rev-vdW-DF2//r²SCAN+rVV10 predicts that the reaction 1/2 F2(g) → F(surface) on initially bare Au(111), after adsorbing 4.6 F per nm² (0.87 nm² cell) (remark: r2SCAN+rVV10 missed its lab check) has a mean reaction energy (from zero up to this coverage) of -1.67 eV and a mean reaction energy (from 3.4 per nm² up to this coverage) of -1.61 eV. RPBE//rev-vdW-DF2 gives the reaction O2* → 2 O* on Ru(10-15) precovered with 2.2 tmm per nm² (1.35 nm² cell, tmm: trimethylenemethane) (remark: counts from the reactant's rearranged layer; the search may have missed a lower arrangement of the layer; any barrier to entering the layer is left out; no saddle was found on the path) an energy of the proposed path's top relative to the gas-phase reactant of -2.35 eV. r2SCAN predicts that a Ga atom (neighbours O at 1.84, 1.84 and 1.86 Å; H at 1.67 and 1.93 Å; nearest metal In at 2.91 Å; 1.61 Å from the defect) at an O vacancy holding two H (charge 0; as two H on metals; the missing O was bonded to 1 In and 2 Ga; nearest metals Ga at 1.6 Å, Ga at 2.1 Å, In at 2.4 Å, Ga at 3.2 Å and Ga at 3.6 Å) in indium gallium oxide (amorphous, 1 In per 5 Ga) (remark: not checked against measurements; a learned potential made the glass; with the core hole its sign may differ) has an initial-state Ga 1s binding-energy shift (relative to its element's mean in the defect-free film) of -0.17 eV and an initial-state Ga 1s binding-energy shift (relative to the same atom without the defect) of 0.33 eV. ωB97M-V/SMD//B3LYP-D4 with 12 explicit outer waters gives the aqueous species La(C10H12N2O8)(H2O)3⁻ (roughly capped square antiprismatic, singlet, ligand bound by 2 amine N and 4 carboxyl O; ligand, in any protonation state: ethylenediaminetetraacetate) a total intrinsic atomic orbital charge on the outer waters of -0.31 e.